According to DFT-r2SCAN, DyBi<sub>2</sub>O<sub>4</sub>Br (P4/mmm) has an elastic constant (C11) of 176 GPa, an elastic constant (C12) of 93.1 GPa, an elastic constant (C13) of 32.8 GPa, an elastic constant (C33) of 84.3 GPa, an elastic constant (C44) of 27.1 GPa and an elastic constant (C66) of 88.9 GPa.
According to r²SCAN+U, nickel(II) metavanadate (C2/m) has a net moment of 0.00 μB/atom.
At the r²SCAN+rVV10 level, Sc<sub>4</sub>BiSb<sub>2</sub>Te (P2/m) shows a states at the Fermi level per eV per atom of its element (Sc 3d) of 0.50, a states at the Fermi level per eV per atom of its element (Bi 6s) of 0.002, a states at the Fermi level per eV per atom of its element (Bi 6p) of 0.072, a states at the Fermi level per eV per atom of its element (Sb 5s) of 0.002, a states at the Fermi level per eV per atom of its element (Sb 5p) of 0.057 and a states at the Fermi level per eV per atom of its element (Te 5s) of 0.002.
According to DFT-r2SCAN, Pd12Cu6Te (R-3) has an energy of formation of -0.11 eV/atom.
At the r²SCAN+rVV10 level, Au2Se3 (C2/c) shows an electrons per atom (filled shells, Au 5d) of 9.3, a band centre from the valence band top (filled shells, Au 5d) of -4.69 eV, an electrons per atom (filled shells, Se 4p) of 4.4 and a band centre from the valence band top (filled shells, Se 4p) of -3.13 eV.
According to r²SCAN+rVV10, Ba<sub>3</sub>AgNbS<sub>6</sub> (R-3c) has a hole mass (in the ab plane) of 3.4 m_e and a hole mass (along c) of 0.99 m_e.
At the r²SCAN with spin–orbit coupling level, HfFeRh<sub>4</sub>Zn<sub>2</sub> (P4/mmm) shows a magnetic anisotropy constant of -0.53 MJ/m³, a magnetic anisotropy energy of -0.38 meV per magnetic atom and a spin magnetisation of 0.45 T.
According to DFT-r2SCAN, Ce<sub>3</sub>ONS<sub>2</sub> (C2/m) has an energy of formation of -2.58 eV/atom.
According to DFT-r2SCAN, Cr<sub>4</sub>GaAlC<sub>2</sub> (P-6m2) has a mean Bader basin volume (Cr) of 10.4 Å³, a mean Bader basin volume (Ga) of 16.1 Å³, a mean Bader basin volume (Al) of 13.6 Å³ and a mean Bader basin volume (C) of 9.6 Å³.
At the r²SCAN+rVV10 level, Ca<sub>3</sub>NiSb<sub>3</sub> (C2/m) shows a nearest neighbours (Ni–Sb) of 2.54 Å, a nearest neighbours (Sb–Sb) of 3.08 Å and a nearest neighbours (Ca–Sb) of 3.10 Å.
According to DFT-r2SCAN, niobium tin carbide MAX phase has a bulk modulus of 171 GPa. Experiment gives it a bulk modulus of 180 GPa (MAX phase).
According to DFT-r2SCAN, LaCu<sub>2</sub>Ga (R-3m) has an electrons per atom (filled shells, Ga 4s) of 1.2, a band centre from the Fermi level (filled shells, Ga 4s) of -6.95 eV, an electrons per atom (filled shells, Ga 4p) of 2.7 and a band centre from the Fermi level (filled shells, Ga 4p) of -2.60 eV.